Simulation summary

We ran r2SCAN with semicore states on an O atom (bonded to 2 Ga and 1 Zn at 1.80 to 2.03 Å) in low-density a-InGaZnO4 model with ρ = 5.53 g·cm⁻³ (undefected host, quenched structure no. 1) (remark: such values missed their lab check; a learned potential made the glass) and found that its ¹⁷O quadrupolar coupling constant C_Q is 4.63 MHz.